[r2SCAN meta-GGA] Ta2WSb in #129: ρ = 13.83 g/cc, formation energy ΔE_cp relative to the most competing phases = 100 meV atom⁻¹, cohesive energy (E_coh) = 6.67 eV atom⁻¹, density of states at the Fermi energy = 0.44 per eV per atom
[r2SCAN meta-GGA] AgPH2 in #152: ρ = 3.54 g/cc, formation energy ΔE_cp relative to the most competing phases = 69 meV atom⁻¹, cohesive energy (E_coh) = 2.69 eV atom⁻¹
[r2SCAN meta-GGA] NiIr2 in #71: bulk modulus B_0 = 330 GPa
[HSE06 hybrid DFT] CsBaCaH3S in #129: calculated minimum vertical gap between the valence and conduction bands = 3.77 eV, calculated E_g (with SOC) = 3.71 eV
[r2SCAN+rVV10] Cs7TlSbTe4F23 in #1: formation energy from the elements = -2.52 eV atom⁻¹
[r2SCAN meta-GGA] wurtzite MgTe(10-10) slab: surface energy per unit area = 0.35 J/m^2
[a learned potential, on a structure that the potential relaxed and DFT didn't] LiZr2Pd2 in #139: volume after relaxation with a machine-learning interatomic potential instead of DFT = 17.18 A^3/atom, MLFF formation energy E_form of the MLFF-optimised structure without DFT re-optimisation = -0.546 eV atom⁻¹, MLP-predicted formation energy with respect to competing phases for a structure relaxed by the MLP only, without DFT = 4 meV atom⁻¹
[r2SCAN+rVV10] BiScS2 in #15, neutral bismuth vacancy defect (Vac_Bi): vacancy-induced change in total magnetic moment = 0.00 Bohr magnetons